Computed values

| compound | space group | functional | result |
|---|---|---|---|
| Na2Cu(SeO4)2 | P-1 | DFT (r2SCAN) | nearest neighbours (Se–O) 1.63 Å; nearest neighbours (Cu–O) 1.94 Å; nearest neighbours (Na–O) 2.34 Å |
| MoCr2C | Cmcm | DFT (r2SCAN) | nearest neighbours (Cr–C) 2.07 Å; nearest neighbours (Mo–C) 2.29 Å |
| K3NpF8 | I4/mmm | DFT (r2SCAN) | nearest neighbours (Np–F) 2.19 Å; nearest neighbours (K–F) 2.68 Å |
| YCoC2 | Cc | DFT (r2SCAN) | nearest neighbours (C–C) 1.38 Å; nearest neighbours (Co–C) 1.90 Å; nearest neighbours (Y–C) 2.61 Å |
| CeU2S5 | Pna21 | DFT (r2SCAN) | nearest neighbours (U–S) 2.66 Å; nearest neighbours (Ce–S) 2.91 Å |
| HfVInC | P-6m2 | DFT (r2SCAN) | nearest neighbours (V–C) 2.09 Å; nearest neighbours (Hf–C) 2.23 Å; nearest neighbours (V–In) 2.94 Å; nearest neighbours (Hf–In) 3.12 Å |
| NaGd3Ti2Sb2O14 | C2/m | DFT (r2SCAN) | nearest neighbours (Ti–O) 1.93 Å; nearest neighbours (Sb–O) 1.96 Å; nearest neighbours (Gd–O) 2.20 Å; nearest neighbours (Na–O) 2.28 Å |
| Ti2Ag | Cmcm | DFT (r2SCAN) | nearest neighbours (Ag–Ag) 2.84 Å; nearest neighbours (Ti–Ti) 2.84 Å |
| ordered Ta0.5Nb0.5 | Cmmm | DFT (r2SCAN) | nearest neighbours (Ta–Nb) 2.86 Å |
| Sr4HfO6 | R-3c | DFT (r2SCAN) | nearest neighbours (Hf–O) 2.10 Å; nearest neighbours (Sr–O) 2.48 Å |
| LaCoSb2 | P4/nmm | DFT (r2SCAN) | nearest neighbours (Co–Sb) 2.56 Å; nearest neighbours (Sb–Sb) 3.13 Å; nearest neighbours (La–Co) 3.28 Å |
| MgAl2 | I41/amd | DFT (r2SCAN) | nearest neighbours (Al–Al) 2.90 Å; nearest neighbours (Mg–Al) 2.90 Å |
| potassium germanium tribromide | P21/m | r²SCAN+rVV10 | nearest neighbours (Ge–Br) 2.49 Å; nearest neighbours (K–Br) 3.33 Å |
| Ca3Pt2Ga3 | Cmcm | DFT (r2SCAN) | nearest neighbours (Pt–Ga) 2.53 Å; nearest neighbours (Ca–Ga) 3.03 Å; nearest neighbours (Ca–Pt) 3.04 Å |
| LiNpO2(PO4) | P-1 | r²SCAN+U | nearest neighbours (P–O) 1.52 Å; nearest neighbours (Np–O) 1.76 Å; nearest neighbours (Li–O) 2.01 Å |
| TiVIr6 | P4/mmm | DFT (r2SCAN) | nearest neighbours (Ir–Ir) 2.67 Å; nearest neighbours (V–Ir) 2.69 Å; nearest neighbours (Ti–Ir) 2.71 Å |
| Pd5Al | Pnma | DFT (r2SCAN) | nearest neighbours (Pd–Al) 2.54 Å; nearest neighbours (Pd–Pd) 2.69 Å |
| Na5InGe2 | P21/m | DFT (r2SCAN) | nearest neighbours (In–Ge) 2.52 Å; nearest neighbours (Na–Ge) 2.94 Å |
| V2W3Cr2 | R-3m | DFT (r2SCAN) | nearest neighbours (V–Cr) 2.57 Å; nearest neighbours (W–Cr) 2.61 Å; nearest neighbours (W–W) 2.61 Å |
| La6AsP4 | Cmcm | r²SCAN+rVV10 | nearest neighbours (La–P) 2.88 Å; nearest neighbours (La–As) 3.06 Å |
| SeF | P1 | r²SCAN+rVV10 | nearest neighbours (Se–F) 1.72 Å; nearest neighbours (Se–Se) 2.32 Å |
| CoRuRh6 | P4/mmm | DFT (r2SCAN) | nearest neighbours (Co–Rh) 2.66 Å; nearest neighbours (Rh–Rh) 2.67 Å; nearest neighbours (Ru–Rh) 2.67 Å |
| La3CoIn | C2/m | DFT (r2SCAN) | nearest neighbours (La–Co) 2.43 Å; nearest neighbours (In–In) 2.94 Å |
| CsRb2CuO2 | I4/mmm | r²SCAN+rVV10 | nearest neighbours (Cu–O) 1.78 Å; nearest neighbours (Rb–O) 2.77 Å; nearest neighbours (Cs–Cu) 3.54 Å |